Calculated properties

[PBEsol] Li4MnPd5 [P4/mmm, no. 123] (remark: not the ground state): min. optical phonon freq. at Γ (imag. as negative) = 54.00 1/cm
[PBEsol+D3(BJ)] Cu2HPSe4 [P1, no. 1] (remark: doubtful: it includes the strain energy of another functional's geometry): formation enthalpy = -0.01 eV per atom